vdW-DF-C09 predicts that In3AlGa2P6 (Cm) has a hole effective mass mh* harmonically averaged over directions of 0.203 m₀.

r2SCAN gives neutral interstitial selenium in Sc6PtSe2 (P-62m) (27-atom cell) a maximum change in position of a host atom of 0.575 Å.

PBEsol predicts that a (110)-oriented surface of LiMoOsAl (F-43m) (8.5 Å film) has a mean density of states in a window of roughly ±0.2 eV centred on EF of 0.708 states/eV per atom.

PET-MAD-S 1.6 (machine-learned potential) gives Ca3SnSe4 (Pm-3m) a formation energy per atom of -1.85 eV/atom.

PBEsol gives a neutral manganese-on-palladium antisite in SrPdMnGe2 (I-4m2) (25-atom cell) (remark: doubtful: the cells may be in different spin or electronic states, so their differences needn't come from the stated change) an electron spin polarization in an energy window around EF of 9.70 % and a total magnetization of the cell of 12.48 μB.

PET-MAD-S 1.6 (machine-learned potential) predicts that Y2NbVO8 (I-4m2) has a V/N of 13.9 Å^3/atom.

HSE06 predicts that a (100)-oriented surface of BaRhPdSb2 (P4/nmm) (9.4 Å film) (remark: doubtful: it includes the strain energy of another functional's geometry) has an E_surf of 0.77 J m-2.

PBEsol predicts that V2CoPd (P4/mmm) has a V/N of 12.4 Å^3/atom.